{"formula": "IrBaNaH₆", "sg": "F4̄3m", "case": "Ni_Ir center, 1 in 4", "xc": "r²SCAN", "unit-cell parameter a [angstrom]": 7.736, "average distance from the dopant site to its 6 nearest neighbors [angstrom]": 1.562, "relative change in mean atomic volume [%]": -1.844}
{"formula": "Mo₃VNb", "sg": "C2/c", "case": "Fe_Mo center (next to 7 Mo, 6 Nb and 1 V), 1 in 18", "xc": "r²SCAN", "unit-cell parameter a [angstrom]": 4.426, "b-axis length [angstrom]": 15.65, "unit cell dimension c [angstrom]": 4.431, "average distance from the dopant site to its 14 nearest neighbors [angstrom]": 2.890, "relative change in mean atomic volume [%]": -1.139}
{"formula": "ordered Ba₀.₅Sr₀.₅ZnSi₀.₅Sn₀.₅", "sg": "P3m1", "xc": "r²SCAN", "unit-cell parameter a [angstrom]": 4.482, "unit cell dimension c [angstrom]": 9.558}
{"formula": "WIn₆O₁₂", "sg": "R3̄", "case": "N_O center (4-fold site), 4.17% N", "xc": "r²SCAN", "unit-cell parameter a [angstrom]": 9.532, "unit cell dimension c [angstrom]": 9.037, "average distance from the dopant site to its 4 nearest neighbors [angstrom]": 2.269, "relative change in mean atomic volume [%]": 0.711}
{"formula": "BaZnGa", "sg": "P-6m2", "xc": "r²SCAN", "unit-cell parameter a [angstrom]": 4.387, "unit cell dimension c [angstrom]": 5.161}
{"formula": "La₅B₂N₄O₂", "sg": "P1̄", "case": "Cl_O center, 1 in 4", "xc": "r²SCAN", "unit-cell parameter a [angstrom]": 3.705, "b-axis length [angstrom]": 6.575, "unit cell dimension c [angstrom]": 9.115, "average distance from the dopant site to its 7 nearest neighbors [angstrom]": 2.897, "relative change in mean atomic volume [%]": 3.498}
{"formula": "MgP₄", "sg": "P2₁/c", "case": "Sb_P center (4-fold site), 1 in 32", "xc": "HSE06", "unit-cell parameter a [angstrom]": 5.203, "b-axis length [angstrom]": 5.121, "unit cell dimension c [angstrom]": 7.590, "average distance from the dopant site to its 2 nearest neighbors [angstrom]": 2.474, "relative change in mean atomic volume [%]": 2.001}
{"formula": "CrZrNb₂", "sg": "Cmmm", "xc": "PBEsol", "unit-cell parameter a [angstrom]": 4.377, "b-axis length [angstrom]": 4.438, "unit cell dimension c [angstrom]": 6.981, "ρ [g/cm^3]": 8.058, "average nearest-neighbor distance [angstrom]": 2.724, "average distance from Zr to its 8 nearest neighbors [angstrom]": 2.983}